DFT results

[r2SCAN with half a core hole] a-InGaZnO4 cooled at a rate of 3 × 10¹² K/s, O atom (of a hydroxyl; neighbours Zn at 2.02 Å (which has 4 O), Ga at 2.16 Å (5 O), In at 2.32 Å (6 O); H at 0.991 Å; 0.99 Å from the defect) at interstitial H (charge +1; as a hydroxyl; nearest metals Zn at 2.4 Å, Zn at 2.5 Å, In at 2.6 Å, Ga at 2.9 Å and In at 3.0 Å), broadening of 1 eV, energy axis shifted so the ZnO peak matches experiment (remark: such values missed their lab check; a learned potential made the glass; includes a lasting rearrangement of the glass): O K-edge XANES onset energy at σ = 0.25 Mb = 533.68 eV, intensity-weighted mean energy of the O K-edge absorption (528–548 eV) = 539.84 eV, position of the 1st of 2 absorption peaks at the O K edge = 535.9 eV, hν at the 2nd of 2 O K-edge absorption maxima = 540.1 eV